DFT results

Within r²SCAN+rVV10, the reaction OH* + aniline → NHPh* + H2O on hydroxylated hexagonal La2O3(0001), with 10.0 OH per nm² (1.20 nm² cell) (remark: this method missed its lab check on barriers; the slab has a lower form; the surface has many forms, and lower ones may exist) is found to have a transition-state energy referenced to the reactants at infinite separation of -0.76 eV.